Calculated properties

DFT-PBEsol gives neutral H at an interstitial site in Al4As3N (C2) (48-atom cell) an electronic density of states near the Fermi level (within about 0.4 eV) of 0.151 states/eV per atom.
DFT (LDA) predicts that a (100)-oriented surface of NiZr3 (Cmcm) (8.0 Å film) has a calculated E_gap of 0.00 eV.
r2SCAN+SOC predicts that C6Nb3Ta2Ti3 (Pm) (remark: doubtful: it includes the strain energy of another functional's geometry) has a heat of formation of -0.79 eV per atom.
r2SCAN+D3(BJ) gives a (100)-oriented surface of AsFrNa2S4 (I-42m) (3.6 Å film) a γ_surf of 0.37 J/m^2.
DFT (LDA) predicts that Cd3ZnSe3Te (Cm) (remark: doubtful: it includes the strain energy of another functional's geometry) has a heat of formation of -0.48 eV per atom.
DFT-PBEsol gives SnGeSi14C4 (Pm) an electronic density of states near the Fermi level (within about 0.4 eV) of 0.101 states/eV per atom and an energy of mixing ΔE_mix (reference states: GeSi7C2 and SnSi7C2, both in space group R3m) of -2.034 meV per atom.
DFT-HSE06 gives the (11-20) surface of TiPo (P63/mmc) (5.6 Å film) a calculated E_gap of 0.00 eV.
DFT-HSE06 gives Si at the Ge position (7-fold site) in Ge3Ni2Zr (I4/mmm) (1 in 12) an electronic density of states near the Fermi level (within about 0.4 eV) of 0.279 states/eV per atom.
HISS+SOC gives InKTe2 (I4/mcm) a calculated E_gap of 1.87 eV.
DFT-r2SCAN gives a (110)-oriented surface of AgCu5Zn4 (P4/mmm) (4.2 Å film) (remark: doubtful: the cells may differ in a second way, such as a distortion that only some of them made, so their differences needn't come from the stated change) a vacuum work function of 4.47 eV.
rev-vdW-DF2 predicts that a neutral S-site vacancy (site 7 of 10) in Mo4S10Ta (Cm) (30-atom cell) has an electronic density of states near the Fermi level (within about 0.4 eV) of 0.222 states/eV per atom.
MACE-MPA-0 (machine-learned potential) gives MnMoP2 (P6_3/mmc) a bulk modulus of 169 GPa.